Ti7GeO16 (P1) | r2SCANh | net magnetic moment 0.0 μB/atom
Bi1 Na1 Te2 (No. 166) | r²SCAN | volume 33 Å³/atom
α-PbO (P4/nmm), (001) surface | r2SCAN+rVV10 | surface energy 0.2 J/m2
Ge1 Si1 Te3 (No. 162) | r2SCAN+rVV10 | formation energy -0.1 eV/atom
Al1 In2 N3 (No. 36), Co-on-Al substitution | r2SCAN, against HSE06's band edges | defect's donor level, below the conduction-band bottom 0.92 eV | defect's deepest level, from the nearer band edge 0.92 eV
Ag5 Ba2 La1 Se6 (No. 12) | r2SCAN+rVV10 | bulk modulus 51 GPa
As1 Te5 Zr4 (No. 8) | r2SCAN+rVV10 | mean surface energy of the equilibrium shape 0.76 J/m² | share of the equilibrium shape on its main form of face 30 % | flatness of the equilibrium shape 1.16 | elongation of the equilibrium shape 1.11 | sphericity of the equilibrium shape 0.92 | formation energy of a 5 nm particle -0.918 eV per atom
Au2 Os1 Sc8 (No. 12), temperature: 300, doping: 20 | r²SCAN | complexity factor with 10²⁰ electrons per cm³ at 300 K 7.3 | complexity factor with 10²⁰ holes per cm³ at 300 K 6.2 | two-signed Seebeck coefficient at 300 K 35 μV/K
Hg8 Mg8 S31 Se1 Zn16 (No. 8), (111)-oriented surface | r²SCAN | surface energy 0.5 J/m2
Se1 Si2 (No. 13) | r2SCAN+rVV10 | calculated least direct gap 1.50 eV
CuZn2GaS4 (I-42m) | r²SCAN | electronic permittivity by r2SCAN 6.29
BaMg2P2 (P-3m1) | r²SCAN | shear modulus 41 GPa | Young's modulus 98 GPa